DFT results

r²SCAN run on MgPtSbO₆ (P3̄1c, trigonal) finished: Vzz(Mg) = 0.11 ×10²¹ V/m², Mg quadrupolar asymmetry parameter ηQ = 0.04, unsigned quadrupole coupling constant (QCC) of Mg = 0.506 MHz, frequency of the uppermost Mg NQR line = 0.152 MHz, Vzz(Sb) = 7.53 ×10²¹ V/m², Sb quadrupolar asymmetry parameter ηQ = 0.00
r²SCAN shifted to the HSE06 gap run on BaAgZrF₇ (Pnma, orthorhombic) finished: long-wavelength index of refraction = 1.58, ε_inf = 2.51, refractive index at 589 nm = 1.60, static electronic birefringence = 0.021, 589 nm birefringence = 0.022, Abbe number Vd = 76
r²SCAN+rVV10 run on LiSn₂Br₆ (Pnnm, orthorhombic) finished: mean Bader atomic volume of lithium = 4.0 Å3, mean Bader atomic volume of tin = 20.5 Å3, mean Bader atomic volume of bromine = 38.1 Å3
r²SCAN run on CsKAuF₆ (Cm, monoclinic) finished: formation energy relative to the convex hull = 21 meV per atom, cohesion energy = 3.19 eV atom⁻¹, ρ = 5.07 g/cc, formation energy with SOC = -2.074 eV atom⁻¹